gaseous Se(NHMe)2 (name: bis(methylamido)selenium) was studied in ωB97M-V//ωB97X-D3(BJ) (remark: the ion is at best metastable), where its Se 4p character of the excess-electron orbital in the fragmented anion equals 84 %, its N 2p character of the excess-electron orbital in the fragmented anion equals 11 % and its square root of the mean-square radius of the fragmented anion's excess-electron orbital equals 1.7 Å.